At the r²SCAN level, a neutral Sc vacancy in Mg2ScTaO6 (R3) (40-atom cell, from the pure elements) shows a defect formation energy of 13.80 eV. At the GGA-PBEsol level, In(As)^{0} (site 1 of 4) in Ga6InAs7 (I-4m2) (28-atom cell, from the pure elements) shows a defect formation energy of 2.26 eV. According to HSE, Ga(Zr)^{0} in GaZrSe (P4/nmm) (24-atom cell, from the pure elements) (remark: doubtful: it includes the strain energy of another functional's geometry) has a defect formation energy of 3.50 eV. According to SCAN+rVV10, a neutral Si vacancy (site 4 of 6) in Si8C7Ge (Pmm2) (32-atom cell, from the pure elements) (remark: doubtful: it includes the strain energy of another functional's geometry) has a defect formation energy of 5.98 eV. According to HSE, V(Cs)^{0} in Na2CsAs (Pmmn) (32-atom cell, from the pure elements) (remark: doubtful: it includes the strain energy of another functional's geometry) has a defect formation energy of 1.79 eV. At the GGA-PBEsol level, a neutral Y vacancy in YCu3Ga2 (Cmmm) (36-atom cell, from the pure elements) shows a defect formation energy of 3.94 eV. According to r²SCAN, P(B)^{0} in InBPAs (Pmm2) (32-atom cell, from the pure elements) has a defect formation energy of 0.51 eV. At the PET-OMat-S (machine-learned potential) level, V(Se)^{0} (next to 6 In) in Ga2In5Te5Se2 (P1) (42-atom cell, from the pure elements) shows a defect formation energy of 1.50 eV. At the HSE06+D3(BJ) level, S(V)^{0} in V2WTaS8 (P-6m2) (36-atom cell, from the pure elements) (remark: doubtful: it includes the strain energy of another functional's geometry) shows a defect formation energy of 4.89 eV. At the HSE level, V(O)^{0} (site 2 of 4) in lutetium disilicate (P41212) (44-atom cell, from the pure elements) shows a defect formation energy of 6.31 eV. At the LDA level, a neutral Ru vacancy in RuAgO3 (Pmmm) (30-atom cell, from the pure elements) (remark: doubtful: it includes the strain energy of another functional's geometry) shows a defect formation energy of 4.18 eV. At the OFR2 level, Ga(In)^{0} in Ga3In2As3Sb2 (I-4m2) (30-atom cell, from the pure elements) (remark: doubtful: it includes the strain energy of another functional's geometry) shows a defect formation energy of 0.00 eV. At the LDA level, H(i)^{0} in Sn2ScLa9 (P4/mmm) (24-atom cell, from the pure elements) (remark: doubtful: it includes the strain energy of another functional's geometry) shows a defect formation energy of -1.08 eV. According to MS2, V(O)^{0} (site 2 of 5) in Be2H3BO5 (P1) (33-atom cell, from the pure elements) (remark: doubtful: it includes the strain energy of another functional's geometry) has a defect formation energy of 6.73 eV. At the HSE level, Sb(Ge)^{0} in Sr5Ge2Sb (Fmmm) (32-atom cell, from the pure elements) (remark: doubtful: it includes the strain energy of another functional's geometry) shows a defect formation energy of -0.73 eV. According to GGA-PBEsol, Pt(i)^{0} in Zn4Pt2Rh (I4/mmm) (28-atom cell, from the pure elements) has a defect formation energy of -0.93 eV.